Computed values

Calculations on W$_{2}$Mo$_{2}$Te$_{7}$Se (space group Pm, No. 6) with r2SCAN+rVV10 (remark: doubtful: two programs disagree under rVV10) yield a directional harmonic mean hole mass ⟨1/m$_{h}$*⟩⁻¹ of 1.431 m_e.
Calculations on BaMg$_{5}$P$_{4}$ (space group P$\bar{3}$m1, No. 164) (+0.75% strain applied along the [1$\bar{1}$00] axis) with DFT (PBEsol) (remark: without LO-TO splitting) yield a highest optical phonon frequency at Γ of 343 cm^-1.
With PET-OMat-S (machine-learned potential), we obtain for Sc$_{3}$Rh$_{3}$Fe$_{2}$CoCd$_{3}$ (space group Imm2, No. 44) a highest Γ-point phonon frequency of the simulation cell of 219.4 cm^-1 and a mixing enthalpy with respect to F$\bar{4}$3m ScRhFeCd and F$\bar{4}$3m ScRhCoCd of -0.316 meV per atom.
With LDA (VWN), we obtain for Al$_{2}$N (space group R$\bar{3}$m, No. 166) an electronic density of states near the Fermi level (within about 0.2 eV) of 0.179 states/eV per atom.
With DFT (PBEsol), we obtain for BaSiP2O8 (space group C2/m) (-2% uniaxial strain along [010]) a total (electronic + ionic) dielectric constant of 9.
Calculations on Ti$_{3}$Zn$_{2}$Al (space group P4/mmm, No. 123) with LAK yield an E$_{form}$ of -0.3 eV per atom.
Calculations on titanium(IV) telluride (space group P6$_{3}$mc, No. 186) with DFT-LDA (remark: without LO-TO splitting) yield a highest optical phonon frequency at Γ of 287 cm^-1.
Calculations on TaV$_{3}$CN (space group Imm2, No. 44) (lattice fixed to that of TaMo$_{3}$CN) with HSEsol+SOC yield a calculated electronic band gap of 0.0 eV.
Calculations on oxygen (space group P4$_{2}$/mnm, No. 136) (under 1.5 GPa) with mTASK yield a max. atomic spin moment m$_{s}$ of 0.849 Bohr magnetons.
With DFT (PBEsol), we obtain for NbWGe$_{2}$Si$_{2}$ (space group Cmmm, No. 65) a minimum optical phonon frequency ω$_{min}$ at the Γ point (imaginary modes negative) of 147.8 cm^-1, a λ$_{e}$-ph of 0.222 and a 300 K electron mean free path of 13.40 nm.
Calculations on Ca$_{2}$AlNbO$_{6}$ (space group Fm$\bar{3}$m, No. 225) with TM yield a directional harmonic mean hole mass ⟨1/m$_{h}$*⟩⁻¹ of 1.146 m_e.
Calculations on SrPbSe$_{2}$ (space group R$\bar{3}$m, No. 166) with WC (remark: doubtful: it includes the strain energy of another functional's geometry) yield an E$_{form}$ of -1.3 eV per atom.
Calculations on CdHfN$_{2}$ (space group R$\bar{3}$m, No. 166) with GAM (remark: without LO-TO splitting) yield a highest optical phonon frequency at Γ of 558 cm^-1.
With r2SCAN meta-GGA, we obtain for HfMoSn2S8 (space group C2/m) (at 1 GPa) an atomic volume of 23 Å^3/atom.
With AM05, we obtain for TaMoCo$_{2}$ (space group Cmmm, No. 65) an electronic density of states near the Fermi level (within about 0.2 eV) of 0.970 states/eV per atom, a Fermi-surface average of v$_{F}$ of 3.904 10⁵ m/s, a polarization-averaged intraband plasma energy of 6.224 eV and a ρ$_{0λ}$ averaged over transport directions of 6.141 10⁻¹⁶ Ω m².
Calculations on Al$_{2}$S$_{2}$IBr (space group P1, No. 1) with rVV10 yield an atomic volume of 28 Å^3/atom.
Calculations on Sn4Zn2S3Se3 (space group P3m1) with r2SCAN meta-GGA yield a crystal density of 4.184 g/cm3, a mean NN distance of 2.558 Å, a lattice parameter a of 3.881 Å, a cell parameter along the c axis of 28.56 Å and a mean bond length between the Sn site and its 4 nearest neighbours of 2.986 Å.
With HSE06 hybrid DFT, we obtain for TaVGa (space group Imma, No. 74) an E$_{form}$ of -0.3 eV per atom.
With HSE06 hybrid DFT, we obtain for MoWSe$_{2}$Te$_{2}$ (space group P3m1, No. 156) a calculated E$_{g}$ (direct) of 1.502 eV.
With HSE06 hybrid DFT, we obtain for KBa$_{2}$SbO (space group P4/mmm, No. 123) an atomic volume of 31 Å^3/atom.
Calculations on W$_{2}$IrNi (space group Pmmm, No. 47) (lattice fixed to that of W$_{2}$IrPt) with r2SCAN+rVV10 yield an electronic density of states near the Fermi level (within about 0.2 eV) of 0.729 states/eV per atom and a Fermi-surface average of v$_{F}$ of 3.648 10⁵ m/s.
Calculations on La$_{3}$ScO (space group Pm$\bar{3}$m, No. 221) with DFT (PBEsol) yield an electronic density of states near the Fermi level (within about 0.4 eV) of 0.992 states/eV per atom.
Calculations on CuScSe$_{2}$ (space group P4/mmm, No. 123) with r2SCAN meta-GGA yield an E$_{form}$ of -1.1 eV per atom.
Calculations on Sr$_{2}$CdAs$_{2}$ (space group Cmc2$_{1}$, No. 36) with SG4 yield an E$_{form}$ of -0.9 eV per atom.
Calculations on CaSn$_{2}$Se$_{3}$ (space group Immm, No. 71) with PET-OMat-S+D3(BJ) (machine-learned potential) yield a Hill shear modulus of 27.09 GPa, a Young's modulus E in the Hill approximation of 69.16 GPa, a ν$_{H}$ of 0.276, an isotropic aggregate V$_{P}$ of 4.043 km/s, a speed of sound (shear waves, polycrystal) of 2.248 km/s and a Debye temperature from elastic constants of 249.8 K.
Calculations on WMoSiGe$_{3}$ (space group Amm2, No. 38) with DFT (PBEsol) yield an isotropic aggregate V$_{P}$ of 6.377 km/s, a speed of sound (shear waves, polycrystal) of 3.991 km/s and a Debye temperature from elastic constants of 536.9 K.
Calculations on MoGeO$_{2}$ (space group R$\bar{3}$m, No. 166) with PBEsol+DMFT yield a maximum dynamically screened moment of a d shell in the paramagnetic state of 0.119 Bohr magnetons, a highest instantaneous on-site magnetic moment of the d electrons of 1.634 Bohr magnetons and a quasiparticle mass enhancement 1/Z of 1.129.
Calculations on CuCoPd2As2 (space group P-4m2) with PET-OMat-S (machine-learned potential) (remark: doubtful: the cell is unstable against strain in DFT) yield a C$_{11}$ of 160.6 GPa, a C$_{12}$ of 113.9 GPa, a C$_{13}$ of 119.3 GPa, a C$_{33}$ of 229.4 GPa and a C$_{44}$ of -24.21 GPa.
Calculations on HfMoNb$_{2}$Ge$_{2}$ (space group I4mm, No. 107) with r2SCAN+SOC yield an E$_{form}$ of -0.4 eV per atom.
With r2SCAN meta-GGA, we obtain for Mn$_{2}$FeIn (space group P4/mmm, No. 123) (remark: doubtful: it relaxed to a cell whose proportions differ from the given one's by over 8%) an isotropic aggregate V$_{P}$ of 4.499 km/s, a speed of sound (shear waves, polycrystal) of 2.675 km/s and a Debye temperature from elastic constants of 351.6 K.
Calculations on Sr$_{5}$Se$_{3}$STe (space group Cm, No. 8) with DFT (PBEsol) yield a relative permittivity ε$_{r}$ (electronic contribution, averaged over directions) of 5.479 and a n$_{∞}$ (orientational average) of 2.341.
Calculations on ZrGa$_{2}$Si (space group P4/mmm, No. 123) (lattice fixed to that of ZrGa$_{2}$Al) with HSE06 hybrid DFT yield a calculated electronic band gap of 0.0 eV.